Relaxed structures from a DFT study of C on S's site next to C on S's site in MoS2 (P63/mmc); 2H polytype, at the measured lattice

They can include metastable forms, forms that only their symmetry keeps from distorting, and reference structures, such as a clean host or a free molecule. Many lattices were held, and may come from another functional. Learned potentials proposed many of the starting structures, and made any amorphous part.

A supercell with the defect (2 C, 24 Mo and 46 S atoms, charge -2), relaxed in r2SCAN:
72
Lattice="0 10.9777 0 9.507 -5.4889 0 -3.169 0 -12.324" pbc="T T T"
S 3.169 -1.827 -10.813
S -1.601 0.913 -10.812
S 1.569 0.914 -10.784
S 4.747 0.895 -10.812
S 3.166 3.65 -10.809
S 6.335 3.641 -10.781
S -0.009 3.662 -10.812
S -1.586 6.384 -10.813
S 1.592 6.404 -10.785
S 4.761 6.4 -10.813
S -0.006 9.139 -10.81
C 6.333 -1.837 -10.068
Mo 6.332 -3.686 -9.243
Mo 1.562 -0.928 -9.243
Mo 4.726 -0.913 -9.244
Mo -0.023 1.833 -9.243
Mo 3.163 1.834 -9.243
Mo 6.333 1.802 -9.243
Mo -1.568 4.577 -9.244
Mo 1.596 4.562 -9.243
Mo 4.734 4.559 -9.243
Mo -0.004 7.324 -9.243
Mo 3.182 7.322 -9.243
Mo -1.574 10.049 -9.243
C 6.333 -1.837 -8.42
S 3.17 -1.828 -7.673
S -1.601 0.913 -7.675
S 1.569 0.914 -7.702
S 4.747 0.894 -7.675
S 3.166 3.649 -7.677
S 6.335 3.641 -7.705
S -0.01 3.662 -7.674
S -1.586 6.383 -7.674
S 1.591 6.403 -7.702
S 4.761 6.4 -7.674
S -0.006 9.138 -7.677
S 6.341 -3.647 -4.637
S 1.586 -0.906 -4.635
S 4.759 -0.909 -4.638
S 7.92 -0.909 -4.639
S 0 1.837 -4.638
S 3.168 1.837 -4.635
S 6.34 1.835 -4.637
S 1.587 4.582 -4.637
S 4.756 4.582 -4.635
S 7.924 4.582 -4.635
S 0.003 7.324 -4.636
S 3.174 7.327 -4.637
Mo 7.925 -4.565 -3.08
Mo 3.173 -1.822 -3.082
Mo 6.342 -1.821 -3.076
Mo 1.584 0.924 -3.079
Mo 4.755 0.922 -3.082
Mo 7.925 0.92 -3.081
Mo 0.001 3.667 -3.085
Mo 3.171 3.667 -3.08
Mo 6.341 3.665 -3.08
Mo 1.589 6.41 -3.08
Mo 4.759 6.412 -3.081
Mo 0.003 9.153 -3.081
S 6.342 -3.652 -1.523
S 1.586 -0.909 -1.526
S 4.755 -0.906 -1.525
S 7.929 -0.909 -1.522
S 0.001 1.842 -1.523
S 3.169 1.837 -1.525
S 6.339 1.834 -1.526
S 1.583 4.579 -1.524
S 4.756 4.581 -1.526
S 7.925 4.58 -1.526
S 0.002 7.323 -1.525
S 3.172 7.325 -1.526

A supercell with the defect (2 C, 24 Mo and 46 S atoms, charge -2), relaxed in HSE06:
72
Lattice="0 10.9777 0 9.507 -5.4889 0 -3.169 0 -12.324" pbc="T T T"
S 3.167 -1.826 -10.798
S -1.602 0.909 -10.797
S 1.566 0.915 -10.768
S 4.744 0.895 -10.797
S 3.165 3.649 -10.794
S 6.334 3.637 -10.765
S -0.008 3.663 -10.797
S -1.583 6.384 -10.798
S 1.594 6.404 -10.769
S 4.761 6.396 -10.798
S -0.006 9.138 -10.794
C 6.333 -1.837 -10.053
Mo 6.332 -3.687 -9.245
Mo 1.561 -0.927 -9.244
Mo 4.725 -0.913 -9.245
Mo -0.026 1.834 -9.244
Mo 3.161 1.834 -9.244
Mo 6.333 1.798 -9.244
Mo -1.567 4.577 -9.245
Mo 1.597 4.564 -9.244
Mo 4.735 4.556 -9.244
Mo -0.002 7.323 -9.244
Mo 3.185 7.323 -9.244
Mo -1.576 10.046 -9.244
C 6.333 -1.838 -8.437
S 3.167 -1.826 -7.691
S -1.603 0.909 -7.692
S 1.566 0.915 -7.72
S 4.744 0.894 -7.692
S 3.166 3.649 -7.695
S 6.334 3.636 -7.723
S -0.008 3.663 -7.691
S -1.583 6.383 -7.691
S 1.594 6.404 -7.72
S 4.761 6.396 -7.691
S -0.006 9.138 -7.694
S 6.342 -3.647 -4.62
S 1.586 -0.906 -4.618
S 4.759 -0.908 -4.62
S 7.921 -0.908 -4.621
S 0 1.838 -4.62
S 3.169 1.838 -4.618
S 6.34 1.836 -4.619
S 1.588 4.583 -4.619
S 4.757 4.582 -4.618
S 7.925 4.582 -4.618
S 0.004 7.325 -4.618
S 3.174 7.328 -4.619
Mo 7.925 -4.565 -3.079
Mo 3.173 -1.821 -3.08
Mo 6.342 -1.821 -3.076
Mo 1.585 0.924 -3.078
Mo 4.755 0.922 -3.081
Mo 7.926 0.92 -3.08
Mo 0.002 3.668 -3.083
Mo 3.171 3.668 -3.079
Mo 6.341 3.666 -3.079
Mo 1.589 6.411 -3.079
Mo 4.759 6.413 -3.08
Mo 0.003 9.154 -3.08
S 6.343 -3.651 -1.538
S 1.586 -0.908 -1.541
S 4.755 -0.906 -1.54
S 7.929 -0.908 -1.538
S 0.002 1.842 -1.539
S 3.17 1.838 -1.54
S 6.34 1.836 -1.542
S 1.584 4.581 -1.539
S 4.756 4.582 -1.541
S 7.925 4.581 -1.541
S 0.003 7.324 -1.54
S 3.173 7.326 -1.542

A supercell with the defect (2 C, 24 Mo and 46 S atoms, charge -2), relaxed in PBEsol:
72
Lattice="0 10.9777 0 9.507 -5.4889 0 -3.169 0 -12.324" pbc="T T T"
S 3.162 -1.832 -10.808
S -1.6 0.905 -10.807
S 1.568 0.909 -10.78
S 4.743 0.894 -10.807
S 3.164 3.645 -10.807
S 6.333 3.637 -10.777
S -0.006 3.658 -10.808
S -1.584 6.384 -10.808
S 1.589 6.399 -10.78
S 4.756 6.391 -10.808
S -0.008 9.134 -10.808
C 6.331 -1.841 -10.062
Mo 6.33 -3.699 -9.244
Mo 1.558 -0.935 -9.243
Mo 4.718 -0.914 -9.244
Mo -0.024 1.828 -9.243
Mo 3.162 1.832 -9.243
Mo 6.332 1.798 -9.243
Mo -1.563 4.577 -9.244
Mo 1.596 4.556 -9.243
Mo 4.73 4.553 -9.243
Mo -0.006 7.321 -9.243
Mo 3.18 7.317 -9.243
Mo -1.574 10.044 -9.243
C 6.332 -1.842 -8.427
S 3.162 -1.832 -7.678
S -1.601 0.904 -7.679
S 1.568 0.909 -7.706
S 4.743 0.893 -7.68
S 3.165 3.644 -7.679
S 6.333 3.637 -7.71
S -0.006 3.658 -7.678
S -1.585 6.382 -7.679
S 1.589 6.398 -7.706
S 4.757 6.391 -7.678
S -0.008 9.133 -7.678
S 6.342 -3.644 -4.632
S 1.588 -0.902 -4.632
S 4.759 -0.903 -4.632
S 7.922 -0.903 -4.635
S 0.001 1.842 -4.636
S 3.171 1.842 -4.633
S 6.341 1.839 -4.634
S 1.589 4.587 -4.636
S 4.759 4.587 -4.632
S 7.926 4.586 -4.633
S 0.005 7.33 -4.634
S 3.178 7.333 -4.634
Mo 7.927 -4.561 -3.08
Mo 3.174 -1.817 -3.08
Mo 6.343 -1.817 -3.076
Mo 1.586 0.929 -3.081
Mo 4.756 0.927 -3.08
Mo 7.927 0.925 -3.081
Mo 0.004 3.672 -3.086
Mo 3.173 3.672 -3.081
Mo 6.343 3.67 -3.08
Mo 1.591 6.415 -3.082
Mo 4.76 6.417 -3.079
Mo 0.005 9.158 -3.081
S 6.345 -3.647 -1.524
S 1.587 -0.903 -1.529
S 4.756 -0.901 -1.526
S 7.93 -0.903 -1.527
S 0.003 1.845 -1.529
S 3.169 1.843 -1.528
S 6.342 1.84 -1.529
S 1.586 4.586 -1.53
S 4.757 4.585 -1.528
S 7.927 4.584 -1.529
S 0.005 7.327 -1.528
S 3.173 7.33 -1.529

A supercell with the defect (2 C, 24 Mo and 46 S atoms, charge -2), relaxed in RPBE:
72
Lattice="0 10.9777 0 9.507 -5.4889 0 -3.169 0 -12.324" pbc="T T T"
S 3.168 -1.832 -10.826
S -1.6 0.909 -10.825
S 1.57 0.909 -10.796
S 4.747 0.893 -10.824
S 3.165 3.646 -10.823
S 6.334 3.64 -10.793
S -0.009 3.657 -10.825
S -1.586 6.382 -10.825
S 1.59 6.399 -10.797
S 4.759 6.396 -10.826
S -0.006 9.135 -10.824
C 6.333 -1.841 -10.083
Mo 6.331 -3.693 -9.243
Mo 1.562 -0.934 -9.243
Mo 4.724 -0.915 -9.243
Mo -0.022 1.829 -9.243
Mo 3.165 1.831 -9.243
Mo 6.333 1.8 -9.243
Mo -1.566 4.575 -9.244
Mo 1.595 4.557 -9.243
Mo 4.732 4.556 -9.243
Mo -0.006 7.32 -9.243
Mo 3.18 7.317 -9.243
Mo -1.573 10.047 -9.243
C 6.333 -1.841 -8.406
S 3.168 -1.832 -7.66
S -1.601 0.909 -7.662
S 1.57 0.909 -7.69
S 4.747 0.892 -7.662
S 3.166 3.646 -7.664
S 6.334 3.639 -7.693
S -0.009 3.657 -7.661
S -1.586 6.381 -7.661
S 1.589 6.399 -7.689
S 4.759 6.396 -7.661
S -0.007 9.134 -7.663
S 6.342 -3.643 -4.652
S 4.76 -0.906 -4.653
S 7.921 -0.905 -4.654
S 0 1.841 -4.65
S 6.341 1.839 -4.65
S 3.175 7.331 -4.65
S 1.587 -0.902 -4.648
S 3.169 1.841 -4.648
S 1.587 4.586 -4.65
S 4.757 4.585 -4.648
S 7.925 4.586 -4.648
S 0.004 7.328 -4.649
Mo 7.925 -4.561 -3.08
Mo 3.174 -1.818 -3.082
Mo 6.343 -1.817 -3.078
Mo 1.584 0.928 -3.079
Mo 4.755 0.926 -3.083
Mo 7.926 0.923 -3.081
Mo 0.002 3.671 -3.084
Mo 3.171 3.671 -3.079
Mo 6.341 3.669 -3.081
Mo 1.589 6.414 -3.08
Mo 4.76 6.417 -3.081
Mo 0.003 9.157 -3.081
S 6.343 -3.648 -1.51
S 1.587 -0.905 -1.513
S 4.756 -0.903 -1.513
S 7.93 -0.906 -1.508
S 0.001 1.846 -1.508
S 3.17 1.841 -1.511
S 6.34 1.838 -1.514
S 1.583 4.583 -1.509
S 4.757 4.585 -1.513
S 7.925 4.584 -1.513
S 0.003 7.326 -1.512
S 3.173 7.329 -1.514
